Calculations on Ti3Mo2WSe12 (P-62m) with LDA+SOC (remark: doubtful: it includes the strain energy of another functional's geometry) yield an excess enthalpy over a mechanical mixture of P$\bar{6}$m2 TiMoSe$_{4}$ and P$\bar{6}$m2 TiWSe$_{4}$ of -0.912 meV per atom.